| Compound | Case | Method | Remark | Result |
|---|---|---|---|---|
| HfO2(-111) (monoclinic, fluorinated, F coverage 18.3 nm⁻²) | C atom (bonded to 3 H and C; 1.9 Å above the adsorbate-free surface's top heavy atom) of intact adsorbed ZnEt2, surface coverage 0.76 nm⁻² | HSE06 ΔSCF on r2SCAN+rVV10 geometries | not checked against measurements; the surface is metastable, as it has a lower form; a bond of the surface opens | C 1s binding energy shift vs. C bonded to 3 H and C in gas-phase DEZ -0.54 eV |
| corundum (Al2O3) | complex formed by a N dopant on an O site and a Zr dopant on an Al site, ground-state structure at each charge state q | DFT-HSE06 | the supercell may bias an open shell's anisotropy; not checked against measurements | lowest principal value of the force dipole tensor at defect charge q = -1, Fermi level at the top of the valence band (positive when it dilates the crystal) 14.5 eV; elastic dipole tensor, middle principal component, q = -1, EF at VBM, positive if the defect expands the lattice 27.6 eV; most positive principal value of the elastic dipole tensor for charge state -1, Fermi level pinned at the VBM (positive for an expansive defect) 31.3 eV |
| amorphous In-Zn oxide (In:Zn = 1:1) | O atom (bonded to 2 In and 2 Zn; 2.77 Å from the defect) at an O vacancy with one H 2.0 Å away (charge -1; as H on metal; the missing O was bonded to 1 In and 3 Zn; the metals nearest to the vacant site are In at 1.6 Å, Zn at 1.9 Å, Zn at 2.1 Å, Zn at 2.6 Å and Zn at 3.3 Å) | DFT-r2SCAN | such values missed their lab check; a learned potential made the glass; it may ionize in a larger cell; metals trap two of the electrons, and in HSE06 such forms are almost never as stable as charge +1; the sign means little, as η is near 1 | ¹⁷O quadrupolar coupling constant C_Q 1.37 MHz; asymmetry parameter η of the electric field gradient tensor 0.90 |
| β-Si3N4(0001) slab covered with 6.0 F/nm² and 6.0 NH/nm² | etch step (*N)2(*NH)SiF + H2O(g) → (*N)(*NH)SiF(OH) + *NH (H2O breaking the Si-N back bond (to *N)), lateral cell size: 1.50 nm² | HSE06-D3(BJ)//r2SCAN+rVV10 with a ωB97M-V cluster correction | not checked against measurements | energy change on adsorption of the intact reactant (negative if bound) -0.38 eV; E(product) − E(separated reactants) 0.73 eV |
| reaction Sn(OH)3-OSn(OH)3 + CH3COOH (aq, Sn-O cleavage, SnO2 cluster model) | 3 additional explicit water molecules, 1 M etchant, pathway in which the metal first binds the incoming group | ωB97M-V/SMD//B3LYP-D4 | this method missed its lab check; the metal has fewer neighbors than in many solids, so may react far more easily than its film; the metal may hold too few waters; ωB97M-V's barriers on metals are below measured ones; forms with a further bridge, which can be much lower, were left out | contribution of the gas-phase electronic energy to Δ‡G at T = 25 °C 44.1 kJ/mol; implicit solvation term in ΔG‡ (25 °C) 3.2 kJ/mol; zero-point energy contribution to the Gibbs free energy of activation at 25 °C -3.5 kJ/mol; thermal enthalpy contribution to the Gibbs free energy of activation at 25 °C -2.9 kJ/mol; activation entropy term −TΔS‡ at 25 °C 6.9 kJ/mol |
| single Mo atom adsorbed at the B step edge (triangular microfacet) of Mg(0001) | - | transition-state theory on r2SCAN+rVV10 | this method missed its lab check on barriers; the adatom is metastable, as it's lower once it enters or rearranges the surface; functionals disagree on its spin | ledge-diffusion hop rate per path along the step bottom at 25 °C 2.4e+09 s⁻¹; ledge-diffusion hop rate per path along the step bottom at 100 °C 8.7e+09 s⁻¹; ledge-diffusion hop rate per path along the step bottom at 250 °C 3.8e+10 s⁻¹ |
| dissociation step Co(CO)3(NO)(ad) → Co(CO)3(ad) + NO(ad) on Co/Si-terminated CoSi(100) precovered with 13.7 × 10¹⁴ Si atoms/cm² | periodic surface cell of 1.17 square nanometres | optB88-vdW//rev-vdW-DF2 | the same calculation in rev-vdW-DF2 missed its lab check on clean surfaces' barriers; an adsorbed state may be short-lived; the surface itself rearranges | activation barrier relative to the adsorbed reactant 0.23 eV |
| amorphous indium gallium zinc oxide with an atomic ratio of In:Ga:Zn = 1:3:6 | O atom (bonded to 1 Ga and 2 Zn; 2.69 Å from the defect) at an O vacancy with one H 4.0 Å away (charge -1; as H on metal; the missing O was bonded to 2 Ga and 2 Zn; the metals nearest to the vacant site are Ga at 1.3 Å, Zn at 1.8 Å, Zn at 2.0 Å, Zn at 3.1 Å and Ga at 3.6 Å) | LAK on r2SCAN geometries | such values missed their lab check; a learned potential made the glass; metals trap two of the electrons, and in HSE06 such forms are almost never as stable as charge +1; includes a lasting rearrangement of the glass | ¹⁷O quadrupolar coupling constant C_Q 5.20 MHz |